Simulation summary

Ga1 In1 O4 Zn1 [P2/m], lithium-zinc pair (Li<sub>Zn</sub>–Zn<sub>Ga</sub>), Ga and Zn ordered in rows, charge -1, spin 1/2, about C1 symmetry, nucleus: Zn with 5 O at 1.98 to 2.24 Å, part of the defect, 2.01 Å from the atom with the most spin by PBEsol on HSE06 geometries (remark: the isotropic part lacks core polarization) => isotropic hyperfine coupling constant of ⁶⁷Zn -15.1 MHz, ⁶⁷Zn anisotropic hyperfine constant b (A∥ = a + 2b) -1.17 MHz
4H-SiC [P63mc], C on Si's site next to Ti on Si's site, 4H polytype, charge -1, C1 symmetry, local vibrational mode: the 4th highest of 5, mostly of atoms other than the defect's C, in a phonon gap by DFT-r2SCAN => squared amplitude of the mode's normalized mass-weighted eigenvector on one C atom 1.60 Å from the defect's C 0.18, squared amplitude of the mode's normalized mass-weighted eigenvector on one C atom 1.69 Å from the defect's C 0.16, squared amplitude of the normalized mass-weighted eigenvector on a nearby C atom (larger value of 2 such atoms) 0.14, normalised kinetic energy distribution (KED) weight of the C atom contributing less to the mode out of 2 nearby 0.12, squared amplitude of the mode's normalized mass-weighted eigenvector on one C atom 1.66 Å from the defect's C 0.08, kinetic energy fraction of the mode localized on a Ti atom near the defect 0.04
Mg1 O1, boron-hydrogen pair (B<sub>Mg</sub>–H<sub>i</sub>), charge +1, spin 1/2, about Cs symmetry, nucleus: Mg with 6 O at 2.03 to 2.12 Å and 1 B at 2.52 Å, 2.52 Å from the atom with the most spin, mean of 2 alike by r2SCAN on HSE06 geometries (remark: this charge is never the stable one) => ²⁵Mg quadrupolar coupling constant C<sub>Q</sub> -0.76 MHz, spin density integrated over the atom's Voronoi cell 0.003 electrons
α-Al<sub>2</sub>O<sub>3</sub> [R-3c], aluminum-site vanadium, charge -1, spin 3/2, about C3 symmetry, nucleus: Al with 6 O at 1.81 to 1.98 Å, 3.52 Å from the atom with the most spin, mean of 3 alike by DD-PBE0 on HSE06 geometries (remark: the isotropic part lacks core polarization) => ²⁷Al isotropic hyperfine coupling constant 2.96 MHz, b(²⁷Al) = (A<sub>∥</sub> − A<sub>iso</sub>)/2 0.55 MHz
Ga3-coordinated Se that takes the place of an N dangling-bond atom near the interface of Si<sub>3</sub>N<sub>4</sub> deposited on polar-face GaN, 1.1 Å from the Si<sub>3</sub>N<sub>4</sub>/N-face GaN(000-1) interface (interface 2), on the GaN side by DFT-r2SCAN (remark: one site in one model; a metastable level in HSE06; the carrier is trapped on other atoms nearby; the same calculation in HSE06 missed its lab check) => +1/0 trap level above the GaN valence band edge 0.76 eV
ordered Hf<sub>0.5</sub>Zr<sub>0.5</sub>O<sub>2</sub> [Pc], strontium-tantalum pair (Sr<sub>Hf</sub>–Ta<sub>Hf</sub>), chemically ordered alloy, most stable configuration at every charge state by DFT-r2SCAN (remark: not checked against measurements) => relaxation volume in charge state -2 with the Fermi level at the valence band maximum 13.6 Å3, ΔV<sub>rel</sub> (q = -2, E<sub>F</sub> = E<sub>C</sub>) 9.4 Å3
Q³ α-cristobalite SiO<sub>2</sub>(101) surface (4.9 SiOH nm⁻²), band of the wag of SiH2 bonded to Cl and O (one mode per cell) at the reacting site after the step O-SiMe3* + SiH2Cl2 → O-SiH2Cl* + SiMe3Cl (earlier: SiMe3(NMe2) binds at O-H and loses NMe2 as HNMe2), computational cell 1.6 nm² in area by DFT-PBEsol (remark: not checked against measurements; the product may have lower forms) => out-of-plane IR intensity per cell 32 km/mol
Si, platinum-tellurium pair (Pt<sub>Si</sub>–Te<sub>Si</sub>), N↑ − N↓ equivalent to 1 μB at q = +1 and 0 μB at q = 0 by DFT-r2SCAN (remark: the spin is unsure; such values missed their lab check) => emission FWHM at 0 K for electron capture in charge state +1 0.08 eV, FWHM at 0 K of the luminescence from hole capture by a centre of charge 0 0.10 eV
reaction Hf(CH3OH)(MeCp)2(NH2)* → Hf(MeCp)2(NH2)* + CH3OH* on Hf/N-terminated HfN(100) by optB88-vdW//rev-vdW-DF2 (remark: the same calculation in rev-vdW-DF2 missed its lab check) => E<sub>TS</sub> − E<sub>IS</sub>, with the adsorbed reactant as initial state 0.54 eV
reaction Al(CH3CH(CH2)CH3)2(Cp)* → Al(CH3CH(CH2)CH3)(Cp)* + CH3CH(CH2)CH3* on Al/Cu-terminated η2-CuAl(001) (axes b < c < a) by harmonic transition-state theory on rev-vdW-DF2 (remark: this method missed its lab check on barriers) => log10 k<sub>b</sub> (s⁻¹ per site, unit coverages) at 300 °C 8.6, reactive sticking coefficient at 300 °C (log10) 0.0
elementary step Rh(CH<sub>3</sub>)(CO)<sub>2</sub>* + H* → Rh(CO)<sub>2</sub>* + CH<sub>4</sub>* on Rh(100) by RPBE//rev-vdW-DF2 (remark: the saddle is only one stage's, and another may be higher; DFT didn't follow the whole path) => activation energy relative to the separately adsorbed reactants 0.29 eV
elementary step Ir(CH<sub>2</sub>CHCH<sub>2</sub>)<sub>2</sub>* + O* → Ir(CH<sub>2</sub>CHCH<sub>2</sub>)(CH<sub>2</sub>CHCH)* + OH* on Ir(100) by harmonic transition-state theory on RPBE//rev-vdW-DF2 => log10 of the forward rate constant in s⁻¹ at 200 °C, per site at unit coverages 5.0, log10 of the forward rate constant in s⁻¹ at 300 °C, per site at unit coverages 6.3, log10 of the forward rate constant in s⁻¹ at 400 °C, per site at unit coverages 7.3, log10 k<sub>b</sub> (s⁻¹ per site, unit coverages) at 300 °C 1.5
Σ33 (441)[1-10] symmetric tilt grain boundary in bcc Ta by PBEsol with spin–orbit coupling + Landauer transport (remark: the same calculation in r2SCAN missed its lab check; may depend on the cell's size) => area-specific resistance 0.731 fΩ m², mean electron reflection probability 56.1 %, area-normalized Landauer conductance 0.7684 ×10¹⁵ S/m²
Ti<sub>36</sub>Si<sub>54</sub>C<sub>10</sub> with an amorphous structure, structure obtained by quenching the liquid by DFT-PBEsol (remark: some light atoms bonded to each other; a learned potential made the glass) => typical C–C nearest-neighbor distance 2.94 Å, typical separation between each C atom and its closest Ti atom 2.08 Å, typical separation between each C atom and its closest Si atom 1.91 Å, typical Ti–Ti nearest-neighbor distance 2.91 Å, typical separation between each Ti atom and its closest Si atom 2.53 Å, typical Si–Si nearest-neighbor distance 2.43 Å
antipolar orthorhombic (Pbca) Hf0.75Zr0.25O2 with Si on 6.25% of the cation sites, stress-free, one quasi-random Hf23Zr7Si2O64 cell by HSE06 on r2SCAN+rVV10 geometries (remark: not checked against measurements) => calculated VBM–CBM gap (counting any defect levels) 5.37 eV
Gd-doped polar orthorhombic Hf<sub>0.25</sub>Zr<sub>0.75</sub>O<sub>2</sub> (Pca2₁) with Gd on 6.25% of cation sites and charge-compensating vacancies on 1.56% of O sites, fully relaxed, one Zr<sub>23</sub>Hf<sub>7</sub>Gd<sub>2</sub>O<sub>63</sub> SQS, uniform shift-across (SA) switching path through Pbcm, O passing through the cation planes by DFT (LDA) (remark: not checked against measurements) => polarization reversal barrier 135.6 meV per formula unit, energy of the polarization-reversed state with respect to the starting state, for a fixed dopant arrangement 3.0 meV per formula unit, spontaneous polarisation along c, taken as half the switched charge 66.0 μC/cm2
amorphous MgSiO3, reaction Si-O + H2 → Si-H + H-O of one molecule with one Si-O bond, lowest found in a search over such bonds by rev-vdW-DF2 on r2SCAN+rVV10 geometries (remark: barely checked against measurements; a learned potential made the glass; probably about 0.2 eV too low, to judge by coupled cluster on molecules; the search is unsure in glasses with a metal) => transition state energy E<sub>TS</sub> (referenced to the free gas and pristine glass) 1.56 eV
amorphous In-Ga-Zn-O (In:Ga:Zn = 3:2:1), O atom (bonded to 1 In and 2 Ga; 3.09 Å from the defect) at an O vacancy holding one H (charge -1; as H on metal; the missing O was bonded to 1 In, 1 Ga and 1 Zn; nearest metals In at 1.7 Å, Ga at 1.8 Å, Ga at 2.7 Å, Ga at 3.1 Å and In at 3.7 Å) by LAK on r2SCAN geometries (remark: such values missed their lab check; a learned potential made the glass; metals trap two of the electrons, and in HSE06 such forms are almost never as stable as charge +1; includes a lasting rearrangement of the glass) => nuclear quadrupole coupling constant C_Q of ¹⁷O 4.80 MHz
indium zinc oxide (amorphous, 1 In per 3 Zn), O atom (bonded to 1 In and 3 Zn; 3.07 Å from the defect) at an O vacancy (charge 0; the missing O was bonded to 1 In and 3 Zn; nearest metals Zn at 1.8 Å, Zn at 1.9 Å, In at 2.2 Å, Zn at 2.8 Å and Zn at 3.4 Å) by DFT-r2SCAN (remark: not checked against measurements; a learned potential made the glass; with the core hole its sign may differ) => initial-state oxygen 1s core-electron binding energy minus its mean value in the film without defects -0.06 eV, initial-state oxygen 1s core-electron binding energy minus that of the same atom without the defect 0.16 eV
reaction Si2Cl6* → 2 SiCl3* on Si-terminated CoSi2(111) precovered with 3.4 acac per nm², 1.49 nm² cell, acac: acetylacetonate by r2SCAN+rVV10//rev-vdW-DF2 (remark: the same calculation in rev-vdW-DF2 missed its lab check on clean surfaces' barriers; the layer has a lower arrangement that the search missed; counts from the reactant's rearranged layer; the top may be too high, as its layer is in a higher form than the reactant's; the barrier may be too low, as DFT didn't follow the whole path) => E<sub>TS</sub> − E(gas-phase reactant) 2.17 eV
stibnite Sb2S3 [Pnma], W on Sb's site, on the 4c site with 5 S neighbours at a mean 2.70 Å, with the pure elements as reservoirs by DFT-HSE06 (remark: a hybrid suits this metal reservoir poorly; not checked against measurements) => E<sub>form</sub> at the VBM (q = -2) 3.58 eV
aqueous H<sub>2</sub>O<sub>2</sub>/HF oxidation of the edge SiH(OH)-Si bond on an H-terminated Si10 cage representing Si(100), 3 more explicit waters, c(etchant) = 1 mol/L, etchant preassembled, oxidation in multiple steps by r2SCAN-D4/SMD//B3LYP-D4 (remark: this method missed its lab check) => relative Gibbs energy of the pre-reactive complex (25 °C, separated reactants as zero) 9.6 kJ/mol, ΔG‡(TS1) relative to separated reactants (Si–O formation + 5 H transfers, 25 °C) 52.6 kJ/mol, ΔG of the adduct intermediate with respect to the separate reactants at 25 °C 43.2 kJ/mol, TS2 free energy at 25 °C referenced to infinitely separated reactants (Si-O bond making, Si-Si and O-O bond breaking, 3 H transfers) 42.1 kJ/mol, Gibbs free energy change from the separated reactants to the product complex at 25 °C -480.4 kJ/mol
Sc–O bond cleavage in ScF<sub>2</sub>(H<sub>2</sub>O)-OSc(OH)<sub>2</sub>(H<sub>2</sub>O) (a cluster model of Sc<sub>2</sub>O<sub>3</sub>) by F⁻ in aqueous solution, 3 extra explicit H2O, [etchant] = 1 M, incoming ligand coordinates to the metal first by ωB97M-V/SMD//B3LYP-D4 (remark: this method missed its lab check; includes the metal's uptake of water; the metal may hold too few waters; forms with a further bridge, which can be much lower, were left out) => Gibbs free energy change from the separated reactants to the product complex at 25 °C -74.7 kJ/mol
gas-phase abstraction SiH(N(CH3)2)3 + CH3 → Si(N(CH3)2)3 + CH4 by ωB97M-V//ωB97X-D3(BJ) (remark: this method missed its lab check on activation energies) => enthalpy barrier at 298 K with respect to the free reactants on the doublet potential energy surface 37.7 kJ/mol